Simulation summary

PbHg2ZnTe3S (Pmm2) by SCAN (remark: doubtful: it includes the strain energy of another functional's geometry) → excess enthalpy over a mechanical mixture of Pmm2 PbHg₂ZnTe₄ and Pmm2 PbHg₂ZnS₄ 14.02 meV/atom